Computed values

DFT (PBEsol) run on InGaAlSb3 (Imm2), -0.5% uniaxial strain along [001] finished: longest distance from Ga to its first shell of neighbours = 2.673 Å, mean transverse strain = 0.169 %
rev-vdW-DF2 run on SnGeSb8S14 (P2/m) finished: volume = 23.9 Å³/atom
DFT (PBEsol) run on HfMoN2 (P-3m1, no. 164) (remark: doubtful) finished: density of states within about 0.2 eV of the Fermi level = 0.280 states/eV per atom
DFT (PBE) run on YBi (Fm-3m), on the lattice of YSb finished: density of states within about 0.2 eV of the Fermi level = 0.150 states/eV per atom, mean Fermi velocity = 7.513 10⁵ m/s